| crystal | space group | system | method | result | lab value |
|---|---|---|---|---|---|
| MgCu2-type ZrW2 | - | (001) in-plane biaxial strain of -1.2% | PBE | density ρ 13.75 g/cm^3; mean nearest-neighbor separation 2.830 Å; shortest bond length from W to its first coordination sphere 2.674 Å; longest W–neighbour distance in the first coordination sphere 2.708 Å; (001) out-of-plane strain 1.256 % | unstrained ZrW2 (Cu2Mg type, Fd-3m): density = 14.31 g/cm³ |
| NiSc | Pm-3m | - | r2SCAN | density ρ 5.498 g/cm^3; mean nearest-neighbor separation 2.729 Å; a 3.152 Å; mean bond length between the Sc site and its 8 nearest neighbours 2.729 Å | a = 3.171 Å (CsCl type) |